Calculated properties

| Crystal | System | Theory | Remark | Result |
|---|---|---|---|---|
| dried amorphous SiO2, with strained, exposed Si and 1.4 free OH per nm² | C atom (in C3H8N; bonded to 3 H and C) of reacted Zr(NEtMe)4 (split into C9H24N3Zr (on O and Si) and C3H8N (on Si)), coverage 0.69 per nm² | PBEsol ΔSCF on r2SCAN+rVV10 geometries | its lab check passed, but had no case like this; one small patch, and a learned potential made the glass; the surface is metastable, as it has a lower form; other products may be lower | carbon 1s ionisation energy referred to the adsorbate-free surface's vacuum level after calibration against a single measured line 289.79 eV |
| p(2×2)-O/Ir(111) (0.25 ML, fcc hollow) | C atom (in C3H5O; bonded to 3 H and C) of reacted EtCOOH (split into C3H5O (on Ir and O) and OH (on Ir)), coverage 0.98 per nm² | r2SCAN ΔSCF on r2SCAN+rVV10 geometries | its lab check passed, but had no case like this; other products may be lower; the hole is probably overscreened in this small cell | Fermi-referenced C 1s XPS binding energy calibrated to a single measured peak 284.39 eV |
| bare Ru(0001) | C atom (in CO; bonded to O, and to 3 Ru of the surface) of reacted RuCpEt(CO)2 (split into C8H10ORu (on Ru) and CO (on Ru)), coverage 0.99 per nm² | r2SCAN ΔSCF on r2SCAN+rVV10 geometries | its lab check passed, but had no case like this; other products may be lower | Fermi-referenced C 1s XPS binding energy calibrated to a single measured peak 284.93 eV |
| bare TiN(100) | C atom (bonded to H and 2 C, and to Ti of the surface; C-C 1.36 to 1.48 Å, C-surface Ti 2.74 Å; one of 2 alike) of intact adsorbed pyridine, coverage 0.86 per nm² | r2SCAN ΔSCF on r2SCAN+rVV10 geometries | its lab check passed, but had no case like this | Fermi-referenced C 1s XPS binding energy calibrated to a single measured peak 284.47 eV |
| gaseous trimethoxy(methyl)silane (SiMe(OMe)3) | C atom (bonded to 3 H and Si), isolated molecule | PBEsol ΔSCF on r2SCAN+rVV10 geometries | - | C 1s BE (vs. E_vac, one-point calibration to experiment) 290.12 eV; C 1s chemical shift referenced to the carbon atom bonded to 4 H in the free CH4 molecule -0.72 eV |
| gaseous tris(dimethylamido)bismuth (Bi(NMe2)3) | C atom (bonded to 3 H and N; one of 6 alike), isolated molecule | r2SCAN ΔSCF on r2SCAN+rVV10 geometries | its lab check passed, but lacked some of these elements | C 1s BE (vs. E_vac, one-point calibration to experiment) 290.77 eV; C 1s chemical shift referenced to the carbon atom bonded to 4 H in the free CH4 molecule -0.07 eV; initial-state term of ΔE_B(C 1s) relative to C attached to 4 H in CH4 gas 0.85 eV; final-state contribution to the C 1s core-level shift relative to C bonded to 4 H in gas-phase CH4 -0.92 eV |
| hydroxylated m-HfO2(-111) slab with 2.3 singly coordinated and 2.3 bridge-bonded OH groups per nm² of surface | C atom (in C4H10O3P; bonded to 2 H, C and P) of reacted BuPO3H2 (split into C4H10O3P (on Hf) and H (on O)), coverage 0.76 per nm² | r2SCAN ΔSCF on r2SCAN+rVV10 geometries | its lab check passed, but had no case like this; other products may be lower | carbon 1s ionisation energy referred to the adsorbate-free surface's vacuum level after calibration against a single measured line 290.26 eV |
| p(2×2) asymmetric-dimer reconstruction of clean Si(100) | C atom (bonded to H and 2 C) of intact adsorbed acetylacetone (enol), coverage 0.85 per nm² | r2SCAN ΔSCF on r2SCAN+rVV10 geometries | at best metastable, as a reacted form is lower | carbon 1s ionisation energy referred to the adsorbate-free surface's vacuum level after calibration against a single measured line 289.00 eV |
| gaseous tris(acetylacetonato)cobalt (Co(acac)3) | C atom (bonded to 3 H and C; one of 6 alike), isolated molecule | PBEsol ΔSCF on r2SCAN+rVV10 geometries | - | C 1s BE (vs. E_vac, one-point calibration to experiment) 290.33 eV; C 1s chemical shift referenced to the carbon atom bonded to 4 H in the free CH4 molecule -0.51 eV |
| amorphous Si3N4 with 4.3 NH2 and 4.3 NH per nm² | C atom (bonded to 3 H and C) of intact adsorbed BuNH2, coverage 0.86 per nm² | r2SCAN ΔSCF on r2SCAN+rVV10 geometries | its lab check passed, but had no case like this; one small patch, and a learned potential made the glass; the surface is metastable, as it has a lower form; a bond of the surface opens | carbon 1s ionisation energy referred to the adsorbate-free surface's vacuum level after calibration against a single measured line 290.09 eV |
| amorphous InGaZnO4 with 6.9 OH per nm² | C atom (bonded to 3 H and N; one of 6 alike) of intact adsorbed HfCp(NMe2)3, coverage 0.86 per nm² | PBEsol ΔSCF on r2SCAN+rVV10 geometries | its lab check passed, but had no case like this; one small patch, and a learned potential made the glass; the surface is metastable, as it has a lower form | carbon 1s ionisation energy referred to the adsorbate-free surface's vacuum level after calibration against a single measured line 290.29 eV |
| bare Rh(111) surface | C atom (in C6H18N3Si; bonded to 3 H and N; C-N 1.45 Å) of reacted SiH(NMe2)3 (split into C6H18N3Si (on Rh) and H (on Rh)), coverage 1.01 per nm² | PBEsol ΔSCF on r2SCAN+rVV10 geometries | its lab check passed, but had no case like this; other products may be lower; the hole is probably overscreened in this small cell | Fermi-referenced C 1s XPS binding energy calibrated to a single measured peak 285.33 eV |
| bare α-Al2O3(0001) | C atom (bonded to O and 2 C, and to O of the surface) of intact adsorbed hexafluoroacetylacetone (enol), coverage 0.73 per nm² | PBEsol ΔSCF on r2SCAN+rVV10 geometries | its lab check passed, but had no case like this; at best metastable, as a reacted form is lower; a bond of the surface opens | carbon 1s ionisation energy referred to the adsorbate-free surface's vacuum level after calibration against a single measured line 294.22 eV |
| gaseous tetraethoxygermane (Ge(OEt)4) | C atom (bonded to 2 H, O and C; one of 4 alike), isolated molecule | HSE06 ΔSCF on r2SCAN+rVV10 geometries | - | C 1s BE (vs. E_vac, one-point calibration to experiment) 291.96 eV; C 1s chemical shift referenced to the carbon atom bonded to 4 H in the free CH4 molecule 1.12 eV |
| bare Mo(110) surface | C atom (bonded to H and 2 C, and to 3 Mo of the surface; one of 2 alike) of intact adsorbed RuCp2, coverage 0.89 per nm² | PBEsol ΔSCF on r2SCAN+rVV10 geometries | its lab check passed, but had no case like this; partly dissociated, with a bond stretched by over 18% | Fermi-referenced C 1s XPS binding energy calibrated to a single measured peak 284.75 eV |
| bare Cu(111) surface | C atom (bonded to 2 H and O, and to Cu of the surface) of intact adsorbed HCHO, coverage 1.14 per nm² | PBEsol ΔSCF on r2SCAN+rVV10 geometries | - | Fermi-referenced C 1s XPS binding energy calibrated to a single measured peak 284.37 eV |
| pristine TaC(100) | - | r2SCAN ΔSCF on r2SCAN+rVV10 geometries | its lab check passed, but had no case like this | E_B(C 1s) in the bulk (interior line, E_F = 0, calibrated to one experimental peak) 283.09 eV |
| gaseous hexane | C atom (bonded to 2 H and 2 C; the higher in binding energy of 2 such; one of 2 alike), isolated molecule | PBEsol ΔSCF on r2SCAN+rVV10 geometries | - | C 1s BE (vs. E_vac, one-point calibration to experiment) 290.48 eV; C 1s chemical shift referenced to the carbon atom bonded to 4 H in the free CH4 molecule -0.36 eV |
| gaseous hydroxytrimethylsilane (SiMe3(OH)) | C atom (bonded to 3 H and Si; one of 3 alike), isolated molecule | RPBE ΔSCF on r2SCAN+rVV10 geometries | - | C 1s BE (vs. E_vac, one-point calibration to experiment) 289.86 eV; C 1s chemical shift referenced to the carbon atom bonded to 4 H in the free CH4 molecule -0.98 eV |
| pristine RuAl(110) | C atom (bonded to H and 2 C, and to 2 Ru of the surface; one of 2 alike) of intact adsorbed CoCp2, coverage 1.00 per nm² | r2SCAN ΔSCF on r2SCAN+rVV10 geometries | its lab check passed, but had no case like this; partly dissociated, with a bond stretched by over 18%; at best metastable, as a reacted form is lower | Fermi-referenced C 1s XPS binding energy calibrated to a single measured peak 284.68 eV |
| bare Ge(100), with buckled dimers (p(2×2)) | C atom (bonded to H and 2 C; one of 3 alike) of intact adsorbed pyridine, coverage 0.78 per nm² | PBEsol ΔSCF on r2SCAN+rVV10 geometries | less sure, as electrons probably drifted into a level that the hole pulls down | carbon 1s ionisation energy referred to the adsorbate-free surface's vacuum level after calibration against a single measured line 290.29 eV |
| gaseous (3-dimethylaminopropyl)dimethylindium (InMe2(dmp)) | C atom (bonded to 3 H and N; one of 2 alike), isolated molecule | PBEsol ΔSCF on r2SCAN+rVV10 geometries | its lab check passed, but lacked some of these elements | C 1s BE (vs. E_vac, one-point calibration to experiment) 291.62 eV; C 1s chemical shift referenced to the carbon atom bonded to 4 H in the free CH4 molecule 0.78 eV |
| bare CoSi2(111), ending in a Si-Co-Si trilayer | C atom (bonded to 3 H and C; one of 2 alike) of intact adsorbed iPrOH, coverage 0.91 per nm² | PBEsol ΔSCF on r2SCAN+rVV10 geometries | its lab check passed, but had no case like this; the hole is probably overscreened in this small cell | Fermi-referenced C 1s XPS binding energy calibrated to a single measured peak 285.48 eV |
| bare, unpassivated (001) surface of the C54 polymorph of TiSi2 | C atom (bonded to 3 H and Si, and to Ti of the surface; one of 2 alike) of intact adsorbed SiMe3(NHSiMe3), coverage 0.64 per nm² | r2SCAN ΔSCF on r2SCAN+rVV10 geometries | its lab check passed, but had no case like this; the thin slab distorts; the surface is metastable, as it has a lower form; a bond of the surface opens | Fermi-referenced C 1s XPS binding energy calibrated to a single measured peak 284.67 eV |
| bare Co(0001) surface | C atom (in CH3; bonded to 3 H, and to 3 Co of the surface) of the adsorbed product of the step SiMe3* → SiMe2* + Me* (earlier: SiMe3(NMe2) dissociates at its bond to NMe2), coverage 1.19 per nm² | RPBE ΔSCF on r2SCAN+rVV10 geometries | its lab check passed, but had no case like this; the product may have lower forms | Fermi-referenced C 1s XPS binding energy calibrated to a single measured peak 283.98 eV |